With r2SCAN+U, we obtain for FeAlIrO6 [P-31c] a μ0M of 0.26 T and a DOS spin polarization at EF of -29 %.
Calculations on Fe₂TiGe [P4/mmm] with DFT-r2SCAN yield a reflectance at 450 nm of 52 %, a reflectance at 550 nm of 53 %, a reflectance at 633 nm of 53 % and a reflectance at 650 nm of 53 %.
With r2SCAN+U, we obtain for Ba₂Ti₂O₅ [Imma] a density of electronic states at εF of 0.078 per eV per atom.
With DFT-r2SCAN, we obtain for Ba₄Cu₃Al [Pmm2] a free-carrier plasma frequency of 2.38 eV, an rms Fermi velocity ⟨v_F²⟩^(1/2) of 2.76 ×10⁵ m/s, a bulk resistivity × electron mean free path of 26.2 ×10⁻¹⁶ Ω m², a minimum plasma frequency of 1.81 eV, a maximum plasma frequency of 2.78 eV and a product of resistivity and electron mean free path along the most favourable axis of 20.0 ×10⁻¹⁶ Ω m².
With r2SCAN+U+rVV10, we obtain for C₄H₁₇MnN₃O₁₀S [P1̄] a volume per atom of 9 A^3/atom.
With r2SCAN+rVV10 shifted to the HSE06 gap, we obtain for C₁₈H₁₄N₂O₄Zn [C2/c] a long-wavelength index of refraction of 1.71, an optical permittivity ε_opt of 2.92, a refractive index at 589 nm of 1.75, a zero-frequency electronic birefringence Δn(0) of 0.239, an optical anisotropy Δn (589 nm) of 0.264 and an Abbe coefficient of 27.
With DFT-r2SCAN, we obtain for NiPdCuSb [F4̄3m] an unscreened plasma energy of the conduction electrons of 6.57 eV, a lowest plasmon energy of 14.82 eV, a solar absorptance αs (opaque) of 40 %, a VLT (10 nm film) of 35 % and an average imaginary part of the interband relative permittivity (800–2500 nm) of 7.1.
Calculations on KCo₂PdCl₈ [P1̄] with r2SCAN+U+rVV10 yield an effective hole mass 21° away from the [11̄1̄] direction of 1.5 m_e, an effective hole mass 22° away from the [110] direction of 4.2 m_e and an effective hole mass 8° away from the [11̄1] direction of 4.9 m_e.
With DFT-r2SCAN, we obtain for EuB₈O₁₁(OH)₄ [P2₁] an electron occupation of the 5d subshell per europium atom of 0.6, a Eu 5d-band center vs. VBM (occupied states) of -7.48 eV, an electron occupation of the 4f subshell per europium atom of 7.0, a Eu 4f-band center vs. VBM (occupied states) of -0.09 eV, an electron occupation of the 1s subshell per hydrogen atom of 0.2 and a H 1s-band center vs. VBM (occupied states) of -10.46 eV.
With DFT-r2SCAN, we obtain for TaVGe4 [C2/m] an electron occupation of the 5d subshell per tantalum atom of 4.2, a centroid of the occupied Ta 5d PDOS (EF = 0) of -2.36 eV, an electron occupation of the 3d subshell per vanadium atom of 4.1, a centroid of the occupied V 3d PDOS (EF = 0) of -1.38 eV, an electron occupation of the 4s subshell per germanium atom of 1.4 and a centroid of the occupied Ge 4s PDOS (EF = 0) of -8.31 eV.
Calculations on barium bismuth oxyborate [P2₁/m] with DFT-r2SCAN yield an electron effective mass along [100] of 0.44 m_e, an electron effective mass along the b axis of 0.59 m_e and an electron effective mass perpendicular to the ab plane of 3.5 m_e.
With DFT-r2SCAN, we obtain for CrFeB [P-62m] a net magnetic moment μ of 0.0 μ_B/atom.
With DFT-HSE06, we obtain for Ac₅As₂O₁₀Cl [C2/m] a calculated lowest direct bandgap of 4.74 eV, a calculated band gap in the presence of spin-orbit coupling of 4.68 eV and a calculated direct band gap with SOC of 4.74 eV.
With r2SCAN+rVV10, we obtain for La₄Sb₂PN₂ [C2/m] a spectral position of the reflectivity minimum of 620 nm and a dip reflectivity R_dip of 25 %.
With r2SCAN+rVV10, we obtain for In₂SiTe [I4̄2d] an electron effective mass in the ab plane of 0.068 m_e and an electron effective mass along c of 0.078 m_e.
With r2SCAN+rVV10, we obtain for RbAgZnTe₂ [Cmme] an electron occupation of the 5s subshell per tellurium atom of 1.9, a Te 5s-band center vs. VBM (occupied states) of -10.70 eV, an electron occupation of the 5p subshell per tellurium atom of 5.0 and a Te 5p-band center vs. VBM (occupied states) of -1.96 eV.
Calculations on Hf₄Fe₅Al [P4/mmm] with DFT-r2SCAN yield a density of states at the Fermi level with spin-orbit coupling of 0.29 per eV per atom and a spin-orbit-corrected cohesive energy E_coh of 5.22 eV atom⁻¹.
Calculations on Ca₂Bi₁₀O₁₇ [Cm] with DFT-HSE06 yield a calculated energy gap of 2.1 eV.
With DFT-r2SCAN, we obtain for ScVCo2Sb2 [Pmn21] a ΔEf of -0.5 eV atom⁻¹.
With DFT-r2SCAN, we obtain for cesium hexafluorotitanate(IV) [P3̄m1] a Ti quadrupolar coupling constant CQ (absolute value) of 6.85 MHz, a frequency of the uppermost Ti NQR line of 1.47 MHz, a fluorine electric field gradient (Vzz) of 4.54 ×10²¹ V/m² and a F quadrupolar asymmetry parameter ηQ of 0.14.
With r2SCAN+rVV10, we obtain for CsRbAgAs [P2₁/m] a valence-band separation Ev1 − Ev2 of 0.36 eV.
With DFT-r2SCAN, we obtain for Ag₄AuIn [C2/m] a volume per atom of 18 A^3/atom.
With DFT-HSE06, we obtain for Sr2InF7 [P21/c] a calculated energy gap of 7.5 eV.
With DFT-r2SCAN, we obtain for Na₃MoO₄F [Pnma] a ΔEf of -2.4 eV atom⁻¹.